DFT results

At the WC level, α-Sr3P2O8 (+2% strain along [11-20], no Poisson relaxation) shows a m_h* (harmonic average over directions) of 1.915 mₑ, a strain energy of 2.623 meV atom⁻¹ and an axial stress under uniaxial loading (tensile positive) of 3.226 GPa.